Simulation summary

Crystal; System; Method; Result
wurtzite AlN; vacancy-H pair (V_Al–Hᵢ), charge -1, spin 1/2, about Cs symmetry, nucleus: Al with 4 N at 1.87 to 1.93 Å, 1.87 Å from the atom with the most spin, mean of 2 alike; HSE06; "²⁷Al nuclear quadrupole coupling constant (NQCC) 6.37 MHz; asymmetry of the EFG tensor 0.12; spin-up minus spin-down electron count in the atom's Voronoi cell -0.003 electrons; Ns↑ − Ns↓ in the atom's PAW sphere -0.003 electrons; atomic p spin population ρp (PAW sphere) -0.006 electrons; d-projected spin magnetization within the atom's PAW sphere 0.003 electrons"
corundum (Al₂O₃); N-vacancy pair (N_O–V_Al), charge -1, spin 1/2, about C1 symmetry, nucleus: Al with 6 O at 1.84 to 1.96 Å, 2.72 Å from the atom with the most spin; r2SCAN on HSE06 geometries; "²⁷Al nuclear quadrupole coupling constant (NQCC) 3.22 MHz; spin-up minus spin-down electron count in the atom's Voronoi cell 0.009 electrons"